Computed values

formula  space group  system  functional  remark  result
Sn3Ge2Si  P3m1  -  LAK  -  DOS within ~0.4 eV of E_F 0.096 states/eV per atom
La2NP  R-3m  C atom occupying a N lattice site (CN), +1% (0001) biaxial strain ({111} of the parent cubic lattice), 1 out of 7 replaced  PBE  doubtful  DOS within ~0.4 eV of E_F 0.274 states/eV per atom
Ta2MoCN2  Amm2  -  PBEsol  -  DOS within ~0.4 eV of E_F 0.192 states/eV per atom
tistarite (dititanium trioxide)  -  neutral vacant Ti site (VTi), cell size N_atoms = 40  r2SCAN  -  DOS within ~0.4 eV of E_F 0.433 states/eV per atom
HfTi3N4  Cmmm  Zr atom occupying a Ti lattice site (ZrTi) (site 1 of 2), on 1 of 12 sublattice sites  PW91  -  DOS within ~0.4 eV of E_F 0.411 states/eV per atom
WIr3O8  Cmmm  N atom occupying an O lattice site (NO) (site 1 of 3), on 1 of 16 sublattice sites  PBE  -  DOS within ~0.4 eV of E_F 0.395 states/eV per atom
TiCoSi  P31m  neutral vacant Co site (VCo), cell size N_atoms = 27  r2SCAN  -  DOS within ~0.4 eV of E_F 0.623 states/eV per atom
Mo2V2SeTe7  P3m1  neutral vacant Mo site (Va_Mo) (site 1 of 2), cell size N_atoms = 36  r²SCAN+rVV10  -  DOS within ~0.4 eV of E_F 0.417 states/eV per atom; spin polarisation of the electronic states near the Fermi level 27.94 %; cell spin magnetic moment 8.774 Bohr magnetons; max. atomic spin moment m_s 1.196 Bohr magnetons
LiPtAl2  Fm-3m  neutral Al-on-Li antisite (AlLi), cell size N_atoms = 32  revTPSS  -  DOS within ~0.4 eV of E_F 0.207 states/eV per atom
Ta2Nb3N5  P-6m2  Hf atom occupying a Ta lattice site (HfTa), on 1 of 8 sublattice sites  r2SCAN  doubtful  DOS within ~0.4 eV of E_F 0.138 states/eV per atom
C15 NaPt2  Fd-3m  -  r2SCAN  doubtful  DOS within ~0.4 eV of E_F 0.363 states/eV per atom
Hf3TaSi8  C222  neutral Si vacancy (next to 4 Hf, 9 Si and 1 Ta), 24-atom cell  r2SCAN  -  DOS within ~0.4 eV of E_F 0.328 states/eV per atom
dihafnium sulfide  P63/mmc  -  WC  -  DOS within ~0.4 eV of E_F 0.433 states/eV per atom
In3Te4  Fd-3m  neutral C interstitial (C_i), cell size N_atoms = 28  r2SCAN  doubtful: the cells may differ in a second way, such as a distortion that only some of them made, so their differences needn't come from the stated change  DOS within ~0.4 eV of E_F 0.207 states/eV per atom
Nb3CN2  Amm2  vanadium atom occupying a Nb lattice site (next to 6 N), 16.7% V-doped  PBEsol  doubtful: the average over energy may be far from the value at the Fermi level itself, and can even change the other way  DOS within ~0.4 eV of E_F 0.444 states/eV per atom
HfZrTiN3  P3m1  C atom occupying a N lattice site (CN) (next to 3 Ti and 3 Zr), on 1 of 12 sublattice sites  PBE  -  DOS within ~0.4 eV of E_F 0.323 states/eV per atom
ZrTi4N5  C2/m  neutral Zr-on-Ti antisite (ZrTi) (site 1 of 2), cell size N_atoms = 30  r2SCAN  -  DOS within ~0.4 eV of E_F 0.399 states/eV per atom
CoAl3  P4/mmm  neutral vacant Al site (VAl) (13-fold site), cell size N_atoms = 32  WC  -  DOS within ~0.4 eV of E_F 0.511 states/eV per atom
Zr2TaCo2Si3  Cmc21  neutral vacant Ta site (VTa), cell size N_atoms = 48  PBE  -  DOS within ~0.4 eV of E_F 0.682 states/eV per atom
SbAs7  Pm  neutral Sb-on-As antisite (SbAs) (site 5 of 7), cell size N_atoms = 64  PBE+D3(BJ)  doubtful  DOS within ~0.4 eV of E_F 0.141 states/eV per atom
AlVC2  P3m1  neutral Al-on-vanadium antisite (Al_V) (5-fold site), cell size N_atoms = 32  r²SCAN+rVV10  -  DOS within ~0.4 eV of E_F 0.147 states/eV per atom
A15 trivanadium silicide  Pm-3n  neutral vanadium-on-Si antisite, cell size N_atoms = 32  PBEsol  -  DOS within ~0.4 eV of E_F 1.161 states/eV per atom
WGeSi  I4mm  neutral vacant Si site (VSi), cell size N_atoms = 27  r2SCAN  -  DOS within ~0.4 eV of E_F 0.348 states/eV per atom
InP3  R-3m  As substituting for P, 4.17% As  r2SCAN  doubtful  DOS within ~0.4 eV of E_F 0.102 states/eV per atom
MgZrSb2  R-3m  -  PBEsol  -  DOS within ~0.4 eV of E_F 0.434 states/eV per atom
AlB2-type HfB2  P6/mmm  -  PBE  -  DOS within ~0.4 eV of E_F 0.089 states/eV per atom
TiRuV2O6  R3  -  revPBE  -  DOS within ~0.4 eV of E_F 0.471 states/eV per atom; spin polarisation of the electronic states near the Fermi level 78.84 %; max. atomic spin moment m_s 1.726 Bohr magnetons
Ti3CN2  P-3m1  -  BLYP  -  DOS within ~0.4 eV of E_F 0.379 states/eV per atom
MnFe2Pd2Ni7  Pm  Al substituting for Ni (site 5 of 7), 14.3% Al  LDA  -  DOS within ~0.4 eV of E_F 0.886 states/eV per atom; spin polarisation of the electronic states near the Fermi level -42.04 %; cell spin magnetic moment 13.13 Bohr magnetons; max. atomic spin moment m_s 3.354 Bohr magnetons
NbW3Se8  Pmm2  -  optB88-vdW  -  DOS within ~0.4 eV of E_F 0.287 states/eV per atom
PtZnGa2Al2  R3m  neutral Pt-on-Ga antisite (PtGa) (4-fold site), cell size N_atoms = 24  PBE  -  DOS within ~0.4 eV of E_F 0.356 states/eV per atom
Fe5Pt3Ni4  Pm  -  PBEsol  -  DOS within ~0.4 eV of E_F 0.997 states/eV per atom; spin polarisation of the electronic states near the Fermi level -33.87 %; max. atomic spin moment m_s 2.813 Bohr magnetons